formula, space group, functional, elastic-constant Debye temperature TD [K]
SnSi₃CGe₃, #25, GFN1-xTB (tight binding), 350.1
NbIn2, P4/mmm, HSEsol, 243.4